melt-quenched amorphous InGaZnO4 (quench rate 270 K/ps), O atom (bonded to 1 In and 3 Zn; 2.87 Å from the defect) at interstitial H (charge -1; as H on metal; nearest metals Zn at 1.6 Å, In at 1.8 Å, Ga at 2.5 Å, Zn at 3.0 Å and In at 3.2 Å) | LAK on r2SCAN geometries (remark: such values missed their lab check; a learned potential made the glass; usually not the lowest form at this charge) | ¹⁷O quadrupole coupling constant (C_Q): 1.24 MHz